compound & symmetry & system & functional & result \\
\hline
MgY$_3$C & Pm$\bar{3}$m, #221 & - & HSE06 & density of states within about 0.2 eV of the Fermi level 0.748 states/eV per atom \\
CuPt-ordered Ga$_2$PAs & - & - & r²SCAN & elastic constant C33 167.9 GPa; elastic constant C44 46.91 GPa; Poisson's ratio (Hill average) 0.231; Vickers hardness (empirical estimate) 8.000 GPa; longitudinal speed of sound in a polycrystal 5.647 km/s; transverse speed of sound in a polycrystal 3.342 km/s \\
Zr$_2$CAs & R3m, #160 & lattice fixed to that of Ti$_2$CAs & PBEsol & density of states within about 0.2 eV of the Fermi level 0.517 states/eV per atom; mean Fermi velocity 4.610 10⁵ m/s; Drude plasma energy (mean over directions) 5.099 eV; Drude plasma energy (in the basal plane) 4.634 eV; Drude plasma energy (along c) 5.921 eV; resistivity times mean free path, ρλ (mean over directions) 9.907 10⁻¹⁶ Ω m² \\
MgIn$_2$P$_2$ & P6$_3$/mmc, #194 & - & PET-OMat-S (machine-learned potential) & lowest optical phonon at the zone centre (negative if imaginary) 32.36 cm⁻¹ \\
CuGa$_5$O$_8$ & F$\bar{4}$3m, #216 & - & LDA & net magnetic moment 0.0 μB per atom \\
Pt$_5$Ag$_3$ & Cmmm, #65 & - & r²SCAN & volume 16 Å³ per atom \\
Ti$_3$TaAl$_4$ & C2, #5 & - & MACE-MPA-0 (machine-learned potential) & bulk modulus 135 GPa \\
PdNiSi$_4$ & R$\bar{3}$m, #166 & - & r²SCAN & density of states within about 0.2 eV of the Fermi level 0.312 states/eV per atom; Drude plasma energy (mean over directions) 5.570 eV; Drude plasma energy (in the basal plane) 5.623 eV; Drude plasma energy (along c) 5.460 eV; resistivity times mean free path, ρλ (mean over directions) 12.53 10⁻¹⁶ Ω m²; resistivity times mean free path, ρλ (in the basal plane) 12.09 10⁻¹⁶ Ω m² \\